Compound & Symmetry & Method & Result \\
\hline
monoclinic Li2LuBiTe4 & P2/m & DFT-HSE06 & calculated smallest direct gap 2.041 eV; harmonic mean of the directional hole effective masses 0.274 m₀ \\
tetragonal Sr2SiO4 & I4/mmm & DFT-PBEsol & calculated smallest direct gap 4.564 eV \\